First-principles data

According to r²SCAN with half a core hole, an O atom (neighbours Ga at 1.88 Å (which has 4 O), In at 2.04 Å (4 O), In at 2.19 Å (4 O); 3.09 Å from the defect) at an O vacancy (charge +2; the missing O was bonded to 1 In, 1 Ga and 1 Zn; nearest metals In at 2.4 Å, Zn at 2.5 Å, Ga at 3.0 Å, Ga at 3.4 Å and Zn at 3.8 Å) in low-density a-InGaZnO₄ (ρ = 4.75 g/cm³) (convolved with a 1 eV broadening function, energies calibrated on the observed peak of ZnO) (remark: such values missed their lab check; a learned potential made the glass; includes a lasting rearrangement of the glass) has an onset of the O K-edge absorption (where the cross-section reaches 0.25 Mb) of 531.12 eV, a centroid of the O K-edge absorption (over 528 to 548 eV) of 538.38 eV, a peak energy of the O K-edge absorption (1st of 2 peaks) of 536.3 eV and a peak energy of the O K-edge absorption (2nd of 2 peaks) of 540.7 eV.